{"compound": "gas-phase dissociative ionization e⁻ + SeMe(vinyl) → Se(vinyl) + CH3⁺ + 2 e⁻", "method": "ωB97M-V//ωB97X-D3(BJ)", "remark": "not checked against measurements", "thermochemical threshold energy at 0 K [eV]": 12.31}
{"compound": "substrate-free film of 6 cation planes cut parallel to (100) from a halite-type MgO crystal (Fm-3m)", "system": "before adsorption", "method": "HSE06 on r²SCAN+rVV10 geometries", "remark": "this method missed its lab check; the k-mesh can miss a band edge", "ionisation energy (from the bulk band edge, mean of both faces) [eV]": 6.07}
{"compound": "product complex of the gas-phase ligand exchange Cu(acac)2 + SiH2Cl2 → CuH(acac) + SiHCl2OC(CH3)(CHC(CH3)(O))", "system": "doublet; acac: acetylacetonate", "method": "ωB97X-D3(BJ)", "entropy at 298 K and 1 bar relative to the separated reactants [J/(mol K)]": -181.5, "Cu-Si distance (additional bond between the two reactants) [Å]": 2.39, "Cu-Si Mayer bond order (additional bond between the two reactants)": 0.54, "Cu-H distance (additional bond between the two reactants) [Å]": 1.68, "Cu-H Mayer bond order (additional bond between the two reactants)": 0.40, "total Hirshfeld charge on the first reactant's atoms [e]": 0.38}
{"compound": "borophosphosilicate glass (BPSG) with 3 B and 2 P atoms per 14 Si atoms (Si₂₈B₆P₄O₇₅ cell)", "system": "reaction P-O + NH3 → P-NH2 + H-O of one molecule with one P-O bond, reactant complex at one typical site, bond length 1.57 Å, attacked P bound to 4 O, leaving O bound to 1 P and 1 Si with a bond angle of 138°", "method": "r²SCAN+rVV10", "remark": "the glass is a bond-switching model; other bonds change too", "distance from the attacked P to the leaving O [Å]": 1.55, "distance from the attacked P to the molecule's N [Å]": 3.57, "distance from the molecule's N to the transferred H [Å]": 1.03, "distance from the leaving O to the transferred H [Å]": 4.24}
{"compound": "WCl₅ on a Si(100)-(2×1) slab whose dimer atoms each carry one Cl", "system": "molecular adsorption, coverage 0.85 nm⁻²", "method": "r²SCAN+rVV10", "shortest nonbonded distance from adsorbate W to surface Cl [Å]": 4.04, "largest change in W-Cl bond length on adsorption [Å]": 0.005}
{"compound": "interstitial H in amorphous In-Ga-Zn oxide (In:Ga:Zn = 2:1:3)", "system": "Fermi level at the conduction band minimum, against ½H2", "method": "r2SCAN", "remark": "a learned potential made the glass; not checked against measurements; some of its traps are shallow in r2SCAN, and may ionise in a larger cell", "standard deviation over sites of the formation energy (charge -1) [eV]": 0.40}
{"compound": "Rh–(cyclic CCHCHCHCH) fragment on the Rh(111) surface", "method": "rev-vdW-DF2", "remark": "this method missed its lab check", "formation energy (against Rh(s), CH4(g) and H2(g)) [eV]": 5.52}
{"compound": "uncovered Cu(100) surface", "system": "etch step CCl4(g) → CCl3 (on 4 Cu) + Cl (on 4 Cu), where the CCl3 is held only through its Cl, with no bond from its C to the surface (CCl4 breaking its C-Cl bond), in-plane supercell area: 1.01 nm2", "method": "r²SCAN+rVV10", "remark": "not checked against measurements; no saddle was found", "activation barrier (from the start of the path) [eV]": 0.00}
{"compound": "gas-phase reaction PbH2 → Pb + H2", "method": "r²SCAN-D4//PBE0-D3(BJ)", "remark": "not checked against measurements; spin-orbit coupling is treated only roughly", "reaction enthalpy at 298 K [kJ/mol]": -44.3}
{"compound": "interstitial-type H defect near the boundary of non-crystalline HfO₂ on non-crystalline InGa₃Zn₂O₈", "system": "host a-InGa₃Zn₂O₈, depth from interface 1: 0.2 Å, bonded neighbors: 1 O at q = +1, 1 Hf and 1 Zn at q = -1", "method": "HSE06", "remark": "one site in one model", "net spin moment (charge state -1) [μB]": 0.00, "length of the H atom's shortest bond, to Zn (charge state -1) [Å]": 1.575, "intrinsic atomic orbital (IAO) charge of the H atom (charge state -1) [e]": -0.43}
{"compound": "the gas-phase dissociative electron attachment e⁻ + BMe(NMe2)2 → B(NMe2)2 + CH3⁻", "method": "B2GP-PLYP-D3(BJ)//ωB97X-D3(BJ)", "remark": "not checked against measurements", "thermochemical threshold energy at 0 K [eV]": 4.22}
{"compound": "sinoite (N₂OSi₂)", "system": "Cr dopant on a Si site (Cr_Si), Δμ_i = 0 for all elements, relative to the elemental phases", "method": "HSE06", "remark": "a hybrid suits this metal reservoir poorly; not checked against measurements", "formation energy with Fermi level in mid gap [eV]": 3.25, "most stable charge with Fermi level in mid gap [e]": 0.00, "formation energy with Fermi level at valence band top (charge +1) [eV]": 2.46, "formation energy with Fermi level at valence band top (charge 0) [eV]": 3.25, "formation energy with Fermi level at valence band top (charge -1) [eV]": 6.55, "formation energy with Fermi level at valence band top (charge -2) [eV]": 11.64}
{"compound": "the aqueous cleavage of the In-N bond of [In(OH)3-NH2]⁻ (a cluster model of InN in an alkali) by H2O2 (keeping its O-O bond)", "system": "3 further explicit waters, etchant at 1 mol/L, a path on which the metal first binds the new group", "method": "LC-ωPBE-D3(BJ)/SMD//B3LYP-D4", "remark": "this method missed its lab check; the change with temperature is unreliable; the metal has fewer neighbors than in many solids, so may react far more easily than its film; the metal may hold too few waters; ωB97M-V's barriers on metals are below measured ones", "log10 of the Eyring rate per bond in s⁻¹ (80 °C, 1 mol/L of etchant)": 7.5}
{"compound": "gaseous FeS2", "system": "name: iron disulfide", "method": "ωB97M-V//ωB97X-D3(BJ)", "remark": "the quintet is spin-contaminated, so the true gap may differ much; a ground state's spin is unsure; spin-contaminated", "electronic energy of the quintet relative to the triplet [eV]": 0.16}
{"compound": "amorphous Ga-Zn oxide (Ga:Zn = 1:1)", "system": "O atom (neighbours Ga at 1.85 Å (which has 4 O), Ga at 1.85 Å (3 O), Zn at 2.04 Å (4 O); 2.52 Å from the defect) at an O vacancy (charge +1; the missing O was bonded to 2 Ga and 2 Zn; nearest metals Ga at 1.7 Å, Zn at 2.0 Å, Ga at 2.5 Å, Zn at 2.7 Å and Zn at 2.9 Å)", "method": "HSE06 on r²SCAN geometries", "remark": "a learned potential made the glass; this form is never the stable one in HSE06", "net s spin on the atom (in its PAW sphere) [electrons]": 0.010, "net p spin on the atom (in its PAW sphere) [electrons]": 0.056}
{"compound": "clean Si(001)-(2×1) surface, ε_xx = ε_yy = +3.0%", "system": "reaction Sn (adatom) + Si (top layer) → Sn (top layer) + Si (adatom) (an adatom's exchange into the top layer), 2.51 nm² simulation cell", "method": "rev-vdW-DF2//r²SCAN+rVV10", "remark": "not checked against measurements", "reaction energy [eV]": 0.23}
{"compound": "tetragonal (P42/nmc) Hf₀.₅Zr₀.₅O₂:Al with Al at a cation-site fraction of 12.5% and compensating V_O at an O-site fraction of 3.12%", "system": "0% biaxial strain relative to the polar phase's (001) plane, lowest-energy orientation for this phase, one Hf₁₄Zr₁₄Al₄O₆₂ SQS cell", "method": "PBEsol", "remark": "not checked against measurements; the tetragonal cell is distorted, and is tetragonal only on average", "shortest edge of the pseudocubic cell [Å]": 4.995, "middle edge of the pseudocubic cell [Å]": 5.040, "longest edge of the pseudocubic cell [Å]": 5.218}
{"compound": "3C-CSi", "system": "Fe dopant on a Si site (Fe_Si)", "method": "G0W0 from r²SCAN + r²SCAN relaxation energies", "remark": "less sure for a partly filled d or f shell; not converged with the cell's size; not checked against measurements", "transition level above valence band (+1/0) [eV]": 1.02}
{"compound": "orthorhombic Hf0.5Zr0.5O2 between TiN(111) electrodes with 5.6 more O per nm²", "system": "O atom (bonded to 1 Hf at 2.04 Å and 3 Ti at 2.13 to 2.14 Å; 1.2 Å outside the electrode's outer plane that the polarization points towards) in a stack", "method": "r²SCAN ΔSCF", "remark": "atoms' shifts narrowly missed their lab check; one small model of the interface; the oxide has a head-to-head domain wall; the oxide's binding energies are probably too high", "core-level O 1s binding energy (from the Fermi level, calibrated to one measured line) [eV]": 531.40}
{"compound": "cubic AlSb", "space_group": "F4̄3m, no. 216", "system": "1/2[11̄0](111) slip, slip between the closely spaced atomic planes (glide set)", "method": "r2SCAN", "slip vector length [Å]": 4.368}
{"compound": "rhombohedral AlLaO₃", "space_group": "R3̄c, no. 167", "system": "Al monovacancy (V_Al), q = -3", "method": "r2SCAN", "remark": "such values missed their lab check, which had only other elements", "initial-state La 3d binding-energy shift from the perfect crystal (mean over 8 atoms 3.1 Å from the defect's centre) [eV]": -0.42, "initial-state Al 2p binding-energy shift from the perfect crystal (mean over 3 atoms 3.8 Å from the defect's centre) [eV]": -0.56}
{"compound": "hydroxylated monoclinic ZrO₂(1̄11) surface (4.5 bridging OH/nm²)", "system": "N atom (in C6H6N; bonded to H and C, and to Zr of the surface) of the adsorbed product of the step OH* + aniline → NHPh* + H2O, 0.75 nm⁻² coverage", "method": "r²SCAN ΔSCF on r²SCAN+rVV10 geometries", "remark": "its lab check passed, but had no case like this; the product may have lower forms", "core-level N 1s binding energy (from the vacuum level of the adsorbate-free surface, calibrated to one measured line) [eV]": 401.98}
{"compound": "amorphous In-Zn oxide (In:Zn = 1:1)", "system": "O atom (bonded to 1 In and 3 Zn; 3.01 Å from the defect) at interstitial H (charge -1; as H on metal; nearest metals Zn at 1.7 Å, Zn at 1.8 Å, In at 2.2 Å, Zn at 3.3 Å and Zn at 3.3 Å)", "method": "r2SCAN", "remark": "not checked against measurements; a learned potential made the glass; usually not the lowest form at this charge; includes a lasting rearrangement of the glass; without the cell's charged background, about 0.2 eV higher per unit of positive charge; with the core hole its sign may differ", "initial-state O 1s binding-energy shift (relative to its element's mean in the defect-free film) [eV]": -0.09, "initial-state O 1s binding-energy shift (relative to the same atom without the defect) [eV]": -0.15}
{"compound": "gas-phase dissociative electron attachment e⁻ + C5F12 → n-C3F7⁻ + C2F5", "system": "parent molecule: perfluoropentane", "method": "PBE0-D3(BJ)//ωB97X-D3(BJ)", "remark": "not checked against measurements", "thermochemical threshold energy at 0 K [eV]": 1.62}